Simulation summary

When monoclinic CGe2Si4Sn [Pm] (+2% (001) biaxial strain, out-of-plane dimension fixed) is calculated with DFT-LDA, the density of states within about 0.2 eV of the Fermi energy is 0.108 states/eV per atom, the E_strain is 9.432 meV/atom and the mean in-plane stress (negative in compression) is 3.980 GPa.

When orthorhombic Al3AsPSb [C222] (ε_[010] = -3%, uniaxial) is calculated with GW (G₀W₀@r²SCAN), the calculated lowest direct band-gap energy E_dir is 1.935 eV.

When rhombohedral Be2CdTe5Zn2 [R3m] is calculated with SevenNet-l3i5 (machine-learned potential), the Hill-averaged shear modulus G_H is 18.86 GPa, the VRH-averaged elastic modulus E is 49.53 GPa, the stiffness matrix element C11 is 72.07 GPa, the stiffness matrix element C12 is 31.85 GPa, the stiffness matrix element C13 is 26.24 GPa and the stiffness matrix element C33 is 85.12 GPa.

When rhombohedral AlAsPSc [R3m] (biaxially strained by -0.5% in the (11-20) plane) is calculated with GGA-PBEsol, the E_strain is 0.388 meV/atom and the mean in-plane stress (negative in compression) is -0.514 GPa.

When Ta2V2WMo [P4mm] is calculated with r²SCAN, the formation energy is -0.1 eV per atom.

When hexagonal B2Nb4SnTe [P-6m2] (ε_[11-20] = -2.4%, uniaxial) is calculated with GGA-PBEsol (remark: without LO-TO splitting), the highest optical phonon frequency at Γ is 651 cm-1.

When Ca2SnGeTe4 [P2/m] is calculated with GLLB-SC, the m_h* (harmonic average over directions) is 0.483 m0.

We ran GGA-PBEsol on trigonal HgMg3Se3Te [P3m1] (biaxially strained by +2.4% in the (11-20) plane) and found that its lowest Γ-point phonon frequency excluding acoustic modes (imaginary reported as negative) is 23.18 cm-1.

We ran rVV10 on rhombohedral MoS4Zr [R3m] and found that its mean atomic volume is 20 Å³/atom.

When rhombohedral CsInO2 [R-3m] is calculated with TASK (remark: doubtful), the m_h* (harmonic average over directions) is 1.139 m0.

When hexagonal Al2Ni4ScZr [P-6m2] is calculated with r²SCAN, the formation energy is -0.6 eV per atom.

When monoclinic CsLi2Mg2O4Rb [Cm] is calculated with TASK, the calculated electronic band gap is 5.8 eV.